LaNi4Ag (F-43m) by DFT-PBEsol => electronic density of states near the Fermi level (within about 0.2 eV) 1.069 states/eV per atom, Hill shear modulus 52.76 GPa, polycrystalline Young's modulus (Hill) 140.7 GPa, elastic constant C<sub>11</sub> 199.2 GPa, elastic constant C<sub>12</sub> 112.1 GPa, elastic constant C<sub>44</sub> 59.96 GPa
Ti3Ir2Cu (P-3m1) by r2SCAN+rVV10 => electronic density of states near the Fermi level (within about 0.2 eV) 0.713 states/eV per atom
α-tantalum hemicarbide, -3% biaxial strain in the (10-10) plane by SCAN => electronic density of states near the Fermi level (within about 0.2 eV) 0.216 states/eV per atom
Ga2Bi2Se5 (P-3m1) by DFT (LDA) => electronic density of states near the Fermi level (within about 0.2 eV) 0.228 states/eV per atom
Mo<sub>3</sub>Ti<sub>4</sub> (C2/m) by hybrid DFT (HSE06) => electronic density of states near the Fermi level (within about 0.2 eV) 0.803 states/eV per atom
GaRh<sub>2</sub>V (I4/mmm) by DFT-PBEsol => electronic density of states near the Fermi level (within about 0.2 eV) 0.832 states/eV per atom, average v<sub>F</sub> 2.443 10⁵ m/s, degree of spin polarisation around E<sub>F</sub> 33.61 %, largest atomic spin magnetic moment 0.218 Bohr magnetons
Al<sub>3</sub>LaMg<sub>4</sub> (P4/mmm), on the lattice of Mg4LaGa3 by r2SCAN+SOC => electronic density of states near the Fermi level (within about 0.2 eV) 0.348 states/eV per atom
CdYCu4 (F-43m) by DFT-PBEsol => electronic density of states near the Fermi level (within about 0.2 eV) 0.452 states/eV per atom, Hill shear modulus 53.97 GPa, polycrystalline Young's modulus (Hill) 140.3 GPa, elastic constant C<sub>11</sub> 175.5 GPa, elastic constant C<sub>12</sub> 87.81 GPa, elastic constant C<sub>44</sub> 62.01 GPa
SiMnSe4 (C2/m) by DFT (r2SCAN) => electronic density of states near the Fermi level (within about 0.2 eV) 0.125 states/eV per atom, degree of spin polarisation around E<sub>F</sub> 22.62 %, largest atomic spin magnetic moment 3.255 Bohr magnetons
Ce<sub>2</sub>In<sub>2</sub>La (Imm2), +1.6% uniaxial strain along [100] by DFT-PBEsol => electronic density of states near the Fermi level (within about 0.2 eV) 2.503 states/eV per atom, degree of spin polarisation around E<sub>F</sub> 61.97 %, largest atomic spin magnetic moment 0.689 Bohr magnetons, strain energy 0.601 meV/atom, applied uniaxial stress (σ > 0 for tension) 0.339 GPa
Co3AgAl4 (P3m1) by hybrid DFT (HSE06) => electronic density of states near the Fermi level (within about 0.2 eV) 0.258 states/eV per atom, degree of spin polarisation around E<sub>F</sub> 23.81 %, largest atomic spin magnetic moment 2.015 Bohr magnetons
FeHf<sub>3</sub> (Cmcm) by DFT-PBEsol => electronic density of states near the Fermi level (within about 0.2 eV) 1.088 states/eV per atom
As<sub>2</sub>NNi<sub>2</sub>Sr<sub>2</sub> (C2/m), +2% uniaxial strain along [001], other dimensions held by DFT (r2SCAN) => electronic density of states near the Fermi level (within about 0.2 eV) 0.589 states/eV per atom, strain energy 2.904 meV/atom, applied uniaxial stress (σ > 0 for tension) 2.347 GPa
Fe<sub>2</sub>LuO<sub>4</sub> (R-3m) by DFT-PBEsol => electronic density of states near the Fermi level (within about 0.2 eV) 0.506 states/eV per atom, degree of spin polarisation around E<sub>F</sub> -91.67 %, largest atomic spin magnetic moment 3.502 Bohr magnetons
AgAu<sub>3</sub>In<sub>3</sub>Pd<sub>2</sub> (P-62m), at 10 GPa by DFT-PBEsol => electronic density of states near the Fermi level (within about 0.2 eV) 0.296 states/eV per atom
O<sub>2</sub>P<sub>2</sub>Pt (R-3m) by rev-vdW-DF2 => electronic density of states near the Fermi level (within about 0.2 eV) 0.273 states/eV per atom
CCo<sub>2</sub>P<sub>2</sub>Sr<sub>2</sub> (C2/m) by MS-B86bl => electronic density of states near the Fermi level (within about 0.2 eV) 0.664 states/eV per atom
OPRuY (P4/nmm), +0.5% biaxial strain in the (001) plane by r2SCAN+SOC => electronic density of states near the Fermi level (within about 0.2 eV) 0.276 states/eV per atom
Ga<sub>2</sub>La<sub>3</sub>Ni<sub>4</sub> (C2/m), +1.6% biaxial strain in the (100) plane by rSCAN => electronic density of states near the Fermi level (within about 0.2 eV) 0.743 states/eV per atom
Ag<sub>4</sub>Sc<sub>5</sub>Zn (P4/mmm), -4.5% uniaxial strain along [110] by DFT-PBEsol => electronic density of states near the Fermi level (within about 0.2 eV) 0.891 states/eV per atom, applied uniaxial stress (σ > 0 for tension) -4.212 GPa
ordered ScGa<sub>0.5</sub>Al<sub>1.5</sub> (R-3m) by DFT-PBEsol => electronic density of states near the Fermi level (within about 0.2 eV) 0.583 states/eV per atom, Hill shear modulus 71.84 GPa, polycrystalline Young's modulus (Hill) 171.4 GPa, elastic constant C<sub>11</sub> 188.7 GPa, elastic constant C<sub>12</sub> 43.73 GPa, elastic constant C<sub>13</sub> 47.48 GPa
AsS<sub>4</sub>Sc<sub>4</sub> (I4/m) by MS1 => electronic density of states near the Fermi level (within about 0.2 eV) 0.279 states/eV per atom
TiCr2 (Fd-3m), at 16 GPa by WC => electronic density of states near the Fermi level (within about 0.2 eV) 0.520 states/eV per atom
Zr2InSe4 (P2/m) by BLYP => electronic density of states near the Fermi level (within about 0.2 eV) 0.407 states/eV per atom